Calculated properties

With rSCAN, we obtain for tetragonal NbTaNa₂O₆ (P4/m) (remark: doubtful: it includes the strain energy of another functional's geometry) a mixing energy relative to NaNbO₃ and NaTaO₃ in the P4/mbm structure of 0.289 meV/atom.